DFT results

## SnSiS3 (space group Pnma)
r²SCAN+rVV10 results
formation energy from the elements: -0.6 eV atom⁻¹

## CdZnP2O7 (space group C2)
r2SCAN results
formation energy from the elements: -2.1 eV atom⁻¹

## Cs4CdO3 (space group C2/c)
r2SCAN results
formation energy from the elements: -1.2 eV atom⁻¹

## CsHf3Bi2Sb3 (space group P6_3/mmc)
r²SCAN+rVV10 results
formation energy from the elements: -0.4 eV atom⁻¹

## Li4TeI2 (space group R-3m)
r²SCAN+rVV10 results
formation energy from the elements: -1.3 eV atom⁻¹

## HfMoB4 (space group Immm)
r2SCAN results
formation energy from the elements: -0.7 eV atom⁻¹

## Ba4Pd11Cd2H2 (space group C2/m)
r2SCAN results
formation energy from the elements: -0.5 eV atom⁻¹

## TlCuSiTe4 (space group I-4)
r²SCAN+rVV10 results
formation energy from the elements: -0.1 eV atom⁻¹

## Pt2CuGa (space group P4/mmm)
r2SCAN results
formation energy from the elements: -0.5 eV atom⁻¹

## Ba5Bi3 (space group P6_3/mcm)
PBE results
formation energy from the elements: -0.9 eV atom⁻¹

## Pb3CdF8 (space group Pm-3m)
r2SCAN results
formation energy from the elements: -2.5 eV atom⁻¹

## Pa3Ir (space group Pm-3m)
PBE results
formation energy from the elements: -0.1 eV atom⁻¹

## LiSbClF5 (space group P1)
r²SCAN+rVV10 results
formation energy from the elements: -2.5 eV atom⁻¹

## CaCuOCl (space group Cmcm)
r2SCAN results
formation energy from the elements: -2.0 eV atom⁻¹

## UAsTe (space group I4/mmm)
r2SCAN results
formation energy from the elements: -1.0 eV atom⁻¹

## Ce2N2Te (space group P-3m1)
r²SCAN+rVV10 results
formation energy from the elements: -1.7 eV atom⁻¹

## Zr3Pb2C2 (space group R-3m)
r²SCAN+rVV10 results
formation energy from the elements: -0.7 eV atom⁻¹

## rubidium hydroxide (space group Cmc2_1)
r²SCAN+rVV10 results
formation energy from the elements: -1.5 eV atom⁻¹
measured: RbOH (P21/m): formation enthalpy = -418.8 kJ/mol (single crystal, 298 K)

## LiPt7 (space group Fm-3m)
PBE results
formation energy from the elements: -0.3 eV atom⁻¹

## Rb2Sr6Pd (space group P-3m1)
r²SCAN+rVV10 results
formation energy from the elements: -0.1 eV atom⁻¹

## Ga2AlI5 (space group P2_1/c)
r2SCAN results
formation energy from the elements: -0.5 eV atom⁻¹

## niobium dioxide (space group I4_1/a)
r2SCAN results
formation energy from the elements: -2.8 eV atom⁻¹
measured: NbO2 (deformed rutile, I41/a): formation enthalpy = -190.4 kcal/mol (298.15 K, third-law analysis of data at 1673-1823 K, H2 reduction equilibrium)

## Li8HgCd3Cl16 (space group P2/m)
r²SCAN+rVV10 results
formation energy from the elements: -1.8 eV atom⁻¹

## LiBO2 (space group I-42d)
r²SCAN+rVV10 results
formation energy from the elements: -2.6 eV atom⁻¹
measured: LiBO2 (monoclinic, P21/c): formation enthalpy = -1018 kJ/mol

## LaZnGa (space group P6_3/mmc)
PBEsol results
formation energy from the elements: -0.5 eV atom⁻¹

## GeOF2 (space group P2_1/c)
r²SCAN+rVV10 results
formation energy from the elements: -2.3 eV atom⁻¹

## TiW2B4 (space group Immm)
r2SCAN results
formation energy from the elements: -0.7 eV atom⁻¹

## cesium calcium phosphate (space group I-4)
r²SCAN+rVV10 results
formation energy from the elements: -2.8 eV atom⁻¹

## Na2SnSe2 (space group Pnma)
r2SCAN results
formation energy from the elements: -0.9 eV atom⁻¹

## Ca2YNbO6 (space group R3)
r2SCAN results
formation energy from the elements: -3.4 eV atom⁻¹

## InOF (space group Pbcm)
r²SCAN+rVV10 results
formation energy from the elements: -2.3 eV atom⁻¹

## Zr3O2N2F2 (space group P-3m1)
r2SCAN results
formation energy from the elements: -3.0 eV atom⁻¹